Formula, Space group, Method, Remark, Mixing energy relative to NbSnS3Se and NbSnTe3Se in the Pm structure [meV atom⁻¹]
NbSnTeS2Se, "Cm, No. 8", rev-vdW-DF2, doubtful: it includes the strain energy of another functional's geometry, 30.61